Simulation summary

With r2SCAN and HSE06, we obtain for ZnMnCr4Se8 (#216) (remark: signs depend on the cell's orientation) a piezoelectric strain coefficient (d14) of 0.8 pC/N.

With r2SCAN, we obtain for CaLaAlO4 (#107) (remark: signs depend on the cell's orientation) a piezoelectric strain coefficient (d15) of -3.1 pC/N, a piezoelectric strain coefficient (d31) of 7.7 pC/N and a piezoelectric strain coefficient (d33) of -19.4 pC/N.

Calculations on YBi2MnO6 (#1) with r2SCAN+U and HSE06 (remark: signs depend on the cell's orientation) yield a piezoelectric strain coefficient (d21) of 7.6 pC/N, a piezoelectric strain coefficient (d22) of 14.8 pC/N, a piezoelectric strain coefficient (d23) of -8.9 pC/N, a piezoelectric strain coefficient (d24) of 2.0 pC/N, a piezoelectric strain coefficient (d25) of 10.2 pC/N and a piezoelectric strain coefficient (d26) of -17.5 pC/N.

Calculations on HgZnS2 (#31) with r2SCAN (remark: signs depend on the cell's orientation) yield a piezoelectric strain coefficient (d15) of 10.7 pC/N, a piezoelectric strain coefficient (d24) of -13.8 pC/N, a piezoelectric strain coefficient (d31) of 6.3 pC/N, a piezoelectric strain coefficient (d32) of -4.2 pC/N and a piezoelectric strain coefficient (d33) of -0.8 pC/N.

Calculations on Ag2GeTe2Se (#36) with r2SCAN+rVV10 and r2SCAN (remark: signs depend on the cell's orientation) yield a piezoelectric strain coefficient (d15) of -4.4 pC/N, a piezoelectric strain coefficient (d24) of 5.7 pC/N, a piezoelectric strain coefficient (d31) of 4.6 pC/N, a piezoelectric strain coefficient (d32) of -3.9 pC/N and a piezoelectric strain coefficient (d33) of -3.9 pC/N.

Calculations on Gd3CdAlS7 (#173) with r2SCAN and HSE06 (remark: signs depend on the cell's orientation) yield a piezoelectric strain coefficient (d14) of 1.8 pC/N, a piezoelectric strain coefficient (d15) of 1.3 pC/N, a piezoelectric strain coefficient (d31) of 2.8 pC/N and a piezoelectric strain coefficient (d33) of -13.6 pC/N.

Calculations on Ca2CuRh3O8 (#8) with PBEsol+U (remark: signs depend on the cell's orientation) yield a piezoelectric strain coefficient (d31) of 6.2 pC/N, a piezoelectric strain coefficient (d32) of -1.5 pC/N, a piezoelectric strain coefficient (d33) of -1.6 pC/N and a piezoelectric strain coefficient (d35) of 25.4 pC/N.

Calculations on GaZrSbO6 (#102) with r2SCAN (remark: signs depend on the cell's orientation) yield a piezoelectric strain coefficient (d15) of -4.1 pC/N, a piezoelectric strain coefficient (d31) of -1.0 pC/N and a piezoelectric strain coefficient (d33) of 1.0 pC/N.